Simulation summary

According to r²SCAN, Ga$_{2}$Cu$_{2}$YMg [P$\bar{3}$m1, #164] has a resistivity at 300 K of 16.7 μΩ cm.

At the r²SCAN level, LaSrSi$_{2}$ [Pmc2$_{1}$, #26] shows a resistivity at 300 K of 129.4 μΩ cm.

At the GGA-PBEsol level, Ag$_{3}$NbMg$_{2}$ [P4/mmm, #123] shows a resistivity at 300 K of 11.4 μΩ cm.

At the GGA-PBEsol level, ZnAuCa$_{4}$ [P4/mmm, #123] shows a resistivity at 300 K of 18.1 μΩ cm.

At the r²SCAN level, In$_{2}$Mg [P$\bar{6}$2m, #189] shows a resistivity at 300 K of 15.4 μΩ cm.

At the r²SCAN level, HfAs [R3m] (remark: doubtful) shows a resistivity at 300 K of 56.6 μΩ cm.

At the r²SCAN level, Ti$_{2}$SiSb$_{3}$ [P$\bar{4}$m2, #115] shows a resistivity at 300 K of 38.9 μΩ cm.

At the r²SCAN level, Ir (+1.6% uniaxial strain along [110]) shows a resistivity at 300 K of 4.9 μΩ cm. In experiments on unstrained Ir (Fm-3m), the resistivity is 5.3 μΩ cm (298 K, near room temperature).

According to GGA-PBEsol, YLiAu4 [R3m] (on the lattice of YPdAu4) has a resistivity at 300 K of 65.2 μΩ cm.

At the GGA-PBEsol level, CuZnLaCa [P3m1, #156] shows a resistivity at 300 K of 76.2 μΩ cm.

At the GGA-PBEsol level, Al$_{2}$GaCu$_{2}$ [P$\bar{3}$m1, #164] shows a resistivity at 300 K of 8.9 μΩ cm.

According to r²SCAN, In$_{2}$Pd [Fm$\bar{3}$m, #225] has a resistivity at 300 K of 5.9 μΩ cm.